## Ga2Zn5Ba5 [C2/m]
r2SCAN meta-GGA results
μ_0M: 0.020 T
Fermi-level spin polarization: 0.0 %

## LaAu [Cmcm]
r2SCAN meta-GGA results
EFG V_zz (La): -3.90 ×10²¹ V/m²
electric field gradient asymmetry η at the lanthanum nucleus: 0.24
magnitude of the La quadrupole coupling constant: 19.4 MHz
max. NQR freq. (La): 4.13 MHz

## Zn6CuPt [R-3m]
r2SCAN meta-GGA results
mean Bader effective charge Q_B of Pt: -1.14 e
mean Bader effective charge Q_B of Cu: -0.27 e
mean Bader effective charge Q_B of Zn: 0.24 e

## InAu5La [I-4m2]
r2SCAN meta-GGA results
interband ε_2 at 0.5 eV: 77
interband ε_2 at 0.75 eV: 46
interband ε_2 at 1 eV: 36
interband ε_2 at 1.25 eV: 29
interband ε_2 at 1.5 eV: 21
interband ε_2 at 2 eV: 24

## Ca3Rh2Sn7 [Cmmm]
r2SCAN meta-GGA results
Drude plasma frequency: 4.01 eV
rms Fermi velocity ⟨v_F²⟩^(1/2): 5.69 ×10⁵ m/s
product of resistivity and mean free path: 18.4 ×10⁻¹⁶ Ω m²
smallest principal plasma frequency: 2.56 eV
highest plasma frequency ω_p in any direction: 4.58 eV
ρ_0λ along the best axis: 14.3 ×10⁻¹⁶ Ω m²

## Ce2Ba3O5Cl2 [I4/mmm]
r²SCAN+U results
effective mass of electrons: 0.91 m₀

## Pb2MgWO6 [Pnma]
r2SCAN meta-GGA results
hole effective mass along b: 0.42 m₀
m_h* (∥ c): 0.92 m₀
effective mass of holes in the a direction: 1.1 m₀

## Ga3ZnY2 [Fmmm]
r2SCAN meta-GGA results
Drude plasma frequency: 4.13 eV
rms Fermi velocity ⟨v_F²⟩^(1/2): 5.21 ×10⁵ m/s
product of resistivity and mean free path: 15.9 ×10⁻¹⁶ Ω m²
smallest principal plasma frequency: 3.82 eV
highest plasma frequency ω_p in any direction: 4.39 eV
ρ_0λ along the best axis: 13.5 ×10⁻¹⁶ Ω m²